r²SCAN predicts that an H atom (of a hydroxyl; nearest O at 0.982 and 1.86 Å; its O has Ga at 2.00 Å (which has 5 O), In at 2.28 Å (5 O)) at interstitial H (charge +1; as a hydroxyl; nearest metals Ga at 2.4 Å, In at 2.6 Å, Ga at 2.8 Å, Ga at 2.9 Å and Zn at 3.0 Å) in amorphous InGaZnO4 (remark: such values missed their lab check, which had only other elements; a learned potential made the glass; includes a lasting rearrangement of the glass) has a ²H quadrupole coupling constant C_Q of 0.241 MHz and an EFG asymmetry parameter η of 0.10.
r²SCAN predicts that an H atom (of a hydroxyl; nearest O at 0.971 and 2.50 Å; its O has Zn at 1.94 Å (which has 4 O), In at 2.15 Å (5 O)) at an O vacancy holding two H (charge +2; as one H on metal and a hydroxyl; the missing O was bonded to 1 In, 1 Ga and 2 Zn; nearest metals Ga at 1.8 Å, Zn at 2.1 Å, In at 2.5 Å, Zn at 2.9 Å and Zn at 3.5 Å) in amorphous multicomponent oxide with In, Ga and Zn cations in a mole ratio of 4:2:3 (remark: such values missed their lab check, which had only other elements; a learned potential made the glass) has a ²H quadrupole coupling constant C_Q of 0.290 MHz and an EFG asymmetry parameter η of 0.04.
r²SCAN gives an H atom (neighbours Zn at 1.75 Å (which has 3 O), In at 1.89 Å (5 O); nearest O at 2.82 and 2.84 Å) at an O vacancy holding one H (charge +1; as H on metal; the missing O was bonded to 1 In, 1 Ga and 2 Zn; nearest metals Zn at 1.9 Å, In at 2.0 Å, Ga at 2.9 Å, Zn at 3.5 Å and Zn at 3.6 Å) in amorphous In-Ga-Zn oxide (In:Ga:Zn = 5:1:6) (remark: such values missed their lab check, which had only other elements; a learned potential made the glass; includes a lasting rearrangement of the glass) a ²H quadrupole coupling constant C_Q of 0.055 MHz and an EFG asymmetry parameter η of 0.28.
r²SCAN gives an H atom (neighbours Zn at 1.69 Å (which has 3 O), Zn at 1.70 Å (3 O), In at 2.44 Å (5 O); nearest O at 2.94 and 3.05 Å) at an O vacancy holding two H (charge +2; as one H on metal and a hydroxyl; the missing O was bonded to 1 In and 3 Zn; nearest metals Zn at 1.9 Å, Zn at 1.9 Å, In at 2.4 Å, Zn at 2.5 Å and Zn at 3.0 Å) in indium zinc oxide (amorphous, 1 In per 3 Zn) (remark: such values missed their lab check, which had only other elements; a learned potential made the glass; the sign means little, as η is near 1) a ²H quadrupole coupling constant C_Q of -0.043 MHz and an EFG asymmetry parameter η of 0.96.
LAK on r²SCAN geometries gives an H atom (neighbours Zn at 1.61 Å (which has 3 O), Zn at 1.73 Å (3 O); nearest O at 2.55 and 2.75 Å) at interstitial H (charge -1; as H on metal; nearest metals Zn at 1.6 Å, Zn at 1.7 Å, In at 2.6 Å, Ga at 2.9 Å and Zn at 3.2 Å) in amorphous multicomponent oxide with In, Ga and Zn cations in a mole ratio of 2:1:1 (remark: such values missed their lab check, which had only other elements; a learned potential made the glass; usually not the lowest form at this charge; includes a lasting rearrangement of the glass) a ²H quadrupole coupling constant C_Q of 0.060 MHz and an EFG asymmetry parameter η of 0.64.
HSE06 on r²SCAN geometries predicts that an H atom (of a hydroxyl; nearest O at 0.974 and 2.45 Å; its O has In at 2.20 Å (which has 6 O), Zn at 2.23 Å (4 O), In at 2.33 Å (6 O)) at interstitial H (charge +1; as a hydroxyl; nearest metals In at 2.6 Å, Zn at 2.6 Å, In at 2.7 Å, In at 2.8 Å and Ga at 3.2 Å) in amorphous In-Ga-Zn oxide (In:Ga:Zn = 4:1:1) (remark: such values missed their lab check, which had only other elements; a learned potential made the glass) has a ²H quadrupole coupling constant C_Q of 0.282 MHz and an EFG asymmetry parameter η of 0.01.